Computed values

We ran r²SCAN+rVV10 on SnO$_2$-Ga$_2$O$_3$ glass (molar ratio 88.3:11.7) (remark: a learned potential made the glass) and found that its average Z*(Ga) is 3.16 e, its average Z*(O) is -2.08 e and its average Z*(Sn) is 4.15 e.

When SnO$_2$-In$_2$O$_3$-Al$_2$O$_3$-ZnO glass (molar ratio 58.6:17.2:10.2:14) is calculated with r²SCAN+rVV10 (remark: a learned potential made the glass), the ρ is 6.18 g/cc.